First-principles data

| Formula | Symmetry | Case | experiment | Method | Remark | Result |
|---|---|---|---|---|---|---|
| AgAlS2 (silver aluminium sulfide) | No. 156 | (11-20) surface, 5.2-Å-thick slab | bulk AgAlS2 (chalcopyrite, I-42d): band gap = 3.13 eV | r2SCAN | - | computed lowest direct bandgap 1.584 eV |
| BaSrTi2O6 (BST50) | No. 99 | nitrogen substituting for oxygen (NO) (site 3 of 4), substitution level 1/18 | - | SevenNet-l3i5 (machine-learned potential) | - | substitution energy E_sub 4.9 eV |
| hexagonal AlPdY | No. 189 | - | - | PET-MAD-S 1.6 (machine-learned potential) | - | formation energy per atom -0.9 eV atom⁻¹ |
| AlBP2 | - | free-standing 2D crystal | - | PBEsol | - | average two-dimensional elastic modulus E2D 82.29 N/m |
| YBe2N2Br | No. 187 | neutral vacant yttrium site (VY), supercell size: 24 atoms | - | PBEsol | doubtful | density of states N(E) averaged over approximately EF ± 0.4 eV 0.359 states/eV per atom |
| Sn2AuPt3La2Si2 | No. 5 | - | - | PBEsol | - | formation energy per atom -0.8 eV atom⁻¹ |
| purple gold (AuAl2) | - | (111) surface, 10.4-Å-thick slab | - | EAM (force field) | - | surface energy σ 0.7 J/m2 |
| (110)-oriented In4Ni surface | No. 68 | 10.9-Å-thick slab | - | PBEsol | - | density of states N(E) averaged over approximately EF ± 0.2 eV 0.543 states/eV per atom |
| InSb3Te6 | No. 6 | - | - | PBE+D3(BJ) | - | mean spacing of neighbouring layers 9.891 angstrom |
| GeTiO3 | - | aluminum substituting for germanium (AlGe) in a sheet, substitution level 1/6 | - | PBE | - | net magnetic moment of the simulation cell (spin only) 1 μB; maximum local spin moment 0.184 μB |
| AlGaCu2O4 | No. 12 | neutral vacant aluminum site (VAl), +2.4% biaxial strain in the (10-10) plane, 32-atom supercell | - | PBEsol | - | average outward movement of the atoms coordinating the defect site 0.176 angstrom; displacement d_max of the most displaced host atom 0.185 angstrom |
| AlCl3 (aluminium chloride) | No. 12 | free-standing 2D crystal, 3 ML | - | PBE+D3(BJ) | - | directionally averaged hole effective mass (harmonic mean) 1.860 m_0 |
| zinc blende gallium(III) arsenide | - | zinc substituting for gallium (ZnGa), substitution level 1/16 | - | PBE | - | unit cell dimension a 5.739 angstrom; ⟨d⟩ from the doped site to its 4 NNs 2.463 angstrom; lattice volume change on a per-atom basis -0.300 % |
| Ti8C5 | No. 166 | boron substituting for carbon (BC) (site 3 of 3), substitution level 1/10 | - | r2SCAN | - | substitution energy E_sub 1.4 eV |
| NiPdGeSi | No. 31 | - | - | SevenNet-l3i5 (machine-learned potential) | - | cell volume per atom 14 A^3/atom |
| BiInCuZr | No. 129 | - | - | PET-OMat-S (machine-learned potential) | - | minimum optical phonon frequency ω_min at the Γ point (imaginary modes negative) 36.17 cm^-1 |